We ran r2SCAN+rVV10 on a free-standing (-111) slab of monoclinic (P21/c) HfO₂ with 8 cation layers (with 4 adsorbed H₂O per face in a 44 Å² surface unit cell) (remark: the same calculation in HSE06 missed its lab check; some molecules are loosely bound and turn easily; sensitive to the arrangement of H; the k-mesh can miss a band edge) and found that its IP (bulk VBM, average of both sides) is 5.48 eV.